wurtzite GaN co-doped with Zn (8.33% of cation sites) and Si (8.33% of cation sites), (0001) film at +2% biaxial strain, one quasi-random Ga40Zn4Si4N48 cell / HSE06 on r2SCAN+rVV10 geometries (remark: this method missed its lab check) / calculated band gap (counting any defect levels) 2.8 eV
polar orthorhombic HfO2 (space group 29) with a cation-site Ti fraction of 25%, stress-free, one quasi-random Hf24Ti8O64 cell / GGA-PBEsol (remark: not checked against measurements) / calculated band gap (counting any defect levels) 2.7 eV
rutile TiO2 with 2 Ti replaced by Al and 1 oxygen vacancy in a supercell of 8 formula units, lowest arrangement found, (101) film strained 50% of the way to the lattice of MoO2, space group P1 / HSE06 on r2SCAN+rVV10 geometries (remark: not checked against measurements) / calculated band gap 3.8 eV
monolayer of InSe atop a polar Al2Te3 monolayer isostructural with α-In2Se3, 1×1 on 1×1 cells, the polar layer strained to fit, the polar layer's dipole towards InSe, which lies on its fourfold side / HSE06 on r2SCAN+rVV10 geometries (remark: not checked against measurements) / calculated band gap 0.4 eV
rutile TiO2 with 2 Ti replaced by Al and 1 oxygen vacancy in a supercell of 8 formula units, lowest arrangement found, (001) film at -2% biaxial strain, space group Cm / HSE06 on r2SCAN+rVV10 geometries (remark: not checked against measurements) / calculated band gap 3.9 eV
wurtzite-type GaN with boron substituted on 4.17% of the cation sites, (0001) film at -3% biaxial strain, one quasi-random Ga46B2N48 cell, uniform polarization reversal through the layered hexagonal structure / HSE06 on r2SCAN+rVV10 geometries / calculated band gap (at the transition state) 2.9 eV
P42/nmc tetragonal Hf0.5Zr0.5O2 containing 12.5% gadolinium and 12.5% niobium on the metal sites, stress-free, one quasi-random Hf12Zr12Gd4Nb4O64 cell / LDA (remark: not checked against measurements; 4f levels left out) / calculated band gap (counting any defect levels) 3.2 eV
antipolar Pbca phase of HfO2 with 6.25% Si substitution on the cation sublattice, clamped to the polar phase's (001) plane at -1% biaxial strain, in its own lowest orientation, one quasi-random Hf30Si2O64 cell / r²SCAN (remark: not checked against measurements) / calculated band gap (counting any defect levels) 4.4 eV
monoclinic (P21/c) HfO2 with N on 3.12% of the anion sites and compensating vacancies on 1.56% of the O sites, clamped to the polar phase's (111) plane at +2% biaxial strain, in its own lowest orientation, Hf32O61N2 cell / HSE06 on r2SCAN+rVV10 geometries (remark: not checked against measurements) / calculated band gap (counting any defect levels) 4.8 eV
multilayer MoSe2 with 4 layers ordered AbA, BcB, AbA, BaB from the bottom up, sites lettered from the bottom, anions in capitals / HSE06 on r2SCAN+rVV10 geometries (remark: not checked against measurements) / calculated band gap 1.5 eV
tetragonal (P42/nmc) Hf0.25Zr0.75O2 with uncompensated O vacancies on 1.56% of the O sites, stress-free, one quasi-random Zr24Hf8O63 cell / HSE (remark: not checked against measurements) / calculated band gap (counting any defect levels) 2.3 eV
ZrO2 with the tetragonal P42/nmc structure, clamped to the polar phase's (101) plane at +2% biaxial strain, in its own lowest orientation / HSE06 on r2SCAN+rVV10 geometries (remark: not checked against measurements) / calculated band gap 5.6 eV
t-phase ZrO2 (P42/nmc) with 12.5% La (cation-site basis) and 3.12% compensating O vacancies (O-site basis), clamped to the polar phase's (111) plane at +2% biaxial strain, in its own lowest orientation, one quasi-random Zr28La4O62 cell / HSE06 on r2SCAN+rVV10 geometries (remark: not checked against measurements; the tetragonal cell is distorted, and is tetragonal only on average) / calculated band gap (counting any defect levels) 5.5 eV
tellurium-doped tetragonal-phase HfO2 (P42/nmc), doping level 3.12% of cation sites, stress-free, one quasi-random Hf31TeO64 cell / HSE (remark: not checked against measurements; the tetragonal cell is distorted, and is tetragonal only on average) / calculated band gap (counting any defect levels) 5.0 eV
δ-WO3 / rev-vdW-DF2 (remark: has imaginary modes; on a k-mesh that can miss the band edges) / calculated band gap 1.8 eV; vs expt.: band gap = 2.6 eV (δ (triclinic), before transition to ε phase near -40 C)
180° domain wall on (100) in polar orthorhombic (Pca21) Hf0.5Zr0.5O2, with the tetragonal pattern kept and the polar layers shifted by half a cell, cations ordered in planes that alternate along c, at -2% biaxial strain across the polar axis / HSE06 on r2SCAN+rVV10 geometries (remark: not checked against measurements) / calculated band gap (of a single domain, on the supercell's k-mesh) 5.6 eV / calculated band gap (with the walls, on the supercell's k-mesh) 5.6 eV / valence band edge relative to a single domain's 0.05 eV / conduction band edge relative to a single domain's -0.01 eV
wurtzite-type GaN with gadolinium substituted on 4.17% of the cation sites, stress-free, one quasi-random Ga46Gd2N48 cell / HSE06 on r2SCAN+rVV10 geometries (remark: this method missed its lab check; 4f levels left out) / calculated band gap (counting any defect levels) 3.2 eV
monoclinic Hf0.5Zr0.5O2 of space group P21/c doped with Y (6.25% of cation sites) and Ce (3.12% of cation sites), compensated by vacancies on 1.56% of O sites, stress-free, one quasi-random Zr15Hf14Y2CeO63 cell / HSE06 on r2SCAN+rVV10 geometries (remark: not checked against measurements) / calculated band gap (counting any defect levels) 3.8 eV
polar orthorhombic (Pca21) ZrO2 with Mg on 3.12% of the cation sites and compensating vacancies on 1.56% of the O sites, stress-free, one quasi-random Zr31MgO63 cell, uniform polarization reversal through the tetragonal structure / HSE06 on r2SCAN+rVV10 geometries / calculated band gap (at the transition state) 5.4 eV
(Lu, Nb) co-doped monoclinic ZrO2 (P21/c) with 12.5% Lu and 12.5% Nb on the cation sites, stress-free, one quasi-random Zr24Lu4Nb4O64 cell / HSE (remark: not checked against measurements) / calculated band gap (counting any defect levels) 4.5 eV
Zn0.67Mg0.33O in the wurtzite structure with 2.08% of its O atoms removed without charge compensation, stress-free, one quasi-random Zn32Mg16O47 cell / LDA (remark: the same calculation in HSE06 missed its lab check) / calculated band gap (counting any defect levels) 1.8 eV
ZrO2:Y (12.5 cat%) in the monoclinic P21/c phase with compensating V_O on 3.12% of sites, clamped to the polar phase's (001) plane at +2% biaxial strain, in its own lowest orientation, one quasi-random Zr28Y4O62 cell / r²SCAN (remark: not checked against measurements) / calculated band gap (counting any defect levels) 4.0 eV
wurtzite GaN with La on 33.3% of the cation sites, (0001) film at +3% biaxial strain, one quasi-random Ga32La16N48 cell / HSE06 on r2SCAN+rVV10 geometries (remark: this method missed its lab check) / calculated band gap (counting any defect levels) 2.2 eV
wurtzite AlN co-doped with B (8.33% of cation sites) and Y (8.33% of cation sites), stress-free, one quasi-random Al40B4Y4N48 cell / r²SCAN (remark: the same calculation in HSE06 missed its lab check) / calculated band gap (counting any defect levels) 4.0 eV